ZnZr₃ in P6̄m2 was studied in HSE, where its E_f equals 0.04 eV/atom.
In2Ga2As3Sb in P3m1 (-0.8% uniaxial strain along [1-100]) was studied in PBEsol+D3(BJ), where its theoretical electronic band gap equals 0.00 eV.
Zr₂CoSi₂ in Immm was studied in r²SCAN, where its E_f equals -0.87 eV/atom.
VP in P-6m2 was studied in r²SCAN, where its modulus of rigidity (Hill average) equals 114.3 GPa, its aggregate Young's modulus Y (VRH) equals 283.0 GPa, its C11 equals 254.7 GPa, its C12 equals 93.12 GPa, its C13 equals 153.0 GPa and its C33 equals 387.1 GPa.